Simulation summary

CrB-type RuTh by r2SCAN => field gradient Vzz (Th) -35.8 ×10²¹ V/m², field gradient's asymmetry (Th) 0.38, quadrupole coupling size (Th) 2693 MHz, highest NQR line (Th) 786 MHz, field gradient Vzz (Ru) -8.38 ×10²¹ V/m², field gradient's asymmetry (Ru) 0.40
ZnCo$_2$Ti$_3$ (P4/mmm, No. 123) by r2SCAN => resistivity times mean free path along worst axis 166 ×10⁻¹⁶ Ω m²